First-principles data

r2SCAN meta-GGA run on ZrTiInN (space group P-6m2), Cd substituting for In (next to 6 In and 6 Ti), 1 in 8 finished: density of states within about 0.4 eV of the Fermi level = 0.447 states/eV per atom
DFT-LDA run on HfSTe (space group P3m1, trigonal) finished: density of states within about 0.4 eV of the Fermi level = 0.227 states/eV per atom
DFT (PBEsol) run on Ag2Tl2AsCl (space group Pmn21) finished: density of states within about 0.4 eV of the Fermi level = 0.134 states/eV per atom
PBEsol+SOC run on Zr2ScCN2 (space group P3m1, trigonal), Nb_Zr (next to 3 C and 3 N), 25% Nb-doped finished: density of states within about 0.4 eV of the Fermi level = 0.245 states/eV per atom
DFT (PBE) run on Ti3HfSi4 (space group Pm, monoclinic), Ge_Si (site 4 of 4), 12.5% Ge-doped finished: density of states within about 0.4 eV of the Fermi level = 0.403 states/eV per atom
DFT (PBE) run on Ti2ZrN3 (space group Immm, orthorhombic) finished: density of states within about 0.4 eV of the Fermi level = 0.427 states/eV per atom, Drude plasma energy (mean over directions) = 6.779 eV, resistivity times mean free path, ρλ (mean over directions) = 7.353 10⁻¹⁶ Ω m², energy of mixing from ZrN and TiN in the Fm-3m structure = 51.24 meV/atom
DFT (PBE) run on β1-AlCu3 finished: density of states within about 0.4 eV of the Fermi level = 0.280 states/eV per atom
DFT (PBE) run on Ag3Al (space group Pm-3m, cubic) finished: density of states within about 0.4 eV of the Fermi level = 0.304 states/eV per atom, Drude plasma energy (mean over directions) = 8.264 eV, resistivity times mean free path, ρλ (mean over directions) = 8.876 10⁻¹⁶ Ω m², energy of mixing from Al and Ag in the Fm-3m structure = -52.63 meV/atom
DFT (PBE) run on Al5Ag2Co (space group P-3m1, trigonal), Ga_Al (next to 3 Ag and 9 Al), substitution level 1/20 finished: density of states within about 0.4 eV of the Fermi level = 0.441 states/eV per atom, spin polarisation near the Fermi level = -11.11 %, net spin moment of the cell = 2.347 μB, largest spin moment on one atom = 0.650 μB
WC run on InPdZr2Zn (space group Cmmm, orthorhombic) finished: density of states within about 0.4 eV of the Fermi level = 0.641 states/eV per atom
DFT (PBE) run on NbTa4C5 (space group R-3m, rhombohedral) finished: density of states within about 0.4 eV of the Fermi level = 0.337 states/eV per atom
DFT (PBEsol) run on C15 Al2Sc (space group Fd-3m, cubic), Hf_Sc, 6.25% Hf-doped (remark: doubtful) finished: density of states within about 0.4 eV of the Fermi level = 0.530 states/eV per atom
DFT-LDA run on tantalum ditelluride (space group P63mc, hexagonal) finished: density of states within about 0.4 eV of the Fermi level = 0.690 states/eV per atom
DFT (PBE) run on Ti4WC5 (space group R-3m, rhombohedral), Nb_Ti (site 2 of 2), 8.33% Nb-doped finished: density of states within about 0.4 eV of the Fermi level = 0.278 states/eV per atom
r2SCAN meta-GGA run on W2Ta (space group Fmmm, orthorhombic), Nb_W, biaxial ε∥ = -1.2% in (001) ({110} in cubic indices), 12.5% Nb finished: density of states within about 0.4 eV of the Fermi level = 0.575 states/eV per atom
DFT-LDA run on Ga5CoY (space group P4/mmm, tetragonal) finished: density of states within about 0.4 eV of the Fermi level = 0.350 states/eV per atom
TPSS run on Ti6CN5 (space group P2/m, monoclinic), vanadium atom occupying a titanium lattice site (site 1 of 4), 16.7% V-doped finished: density of states within about 0.4 eV of the Fermi level = 0.424 states/eV per atom
vdW-DF run on NbW2MoS8 (space group P-6m2), neutral S-on-W antisite, 36-atom cell finished: density of states within about 0.4 eV of the Fermi level = 0.288 states/eV per atom
DFT (PBE) run on GaInSe3 (space group R3c, rhombohedral) finished: density of states within about 0.4 eV of the Fermi level = 0.055 states/eV per atom
DFT-LDA run on Al4HfZrC5 (space group Cm) finished: density of states within about 0.4 eV of the Fermi level = 0.158 states/eV per atom
r2SCAN meta-GGA run on TaTiSi4 (space group F222, orthorhombic), Vac_Ti^×, 36-atom simulation cell finished: density of states within about 0.4 eV of the Fermi level = 0.288 states/eV per atom
r2SCAN meta-GGA run on Mo5W3 (space group Pmmm, orthorhombic), Vac_Mo^× (site 2 of 4), 32-atom simulation cell finished: density of states within about 0.4 eV of the Fermi level = 0.539 states/eV per atom
PBEsol+U run on ZnNi2O4 (space group I41/a, tetragonal) finished: density of states within about 0.4 eV of the Fermi level = 0.238 states/eV per atom, spin polarisation near the Fermi level = 99.96 %, largest spin moment on one atom = 1.169 μB
r2SCAN meta-GGA run on Ni2PtCoMo4 (space group P4/mmm, tetragonal) finished: density of states within about 0.4 eV of the Fermi level = 0.731 states/eV per atom, spin polarisation near the Fermi level = 19.32 %, largest spin moment on one atom = 1.430 μB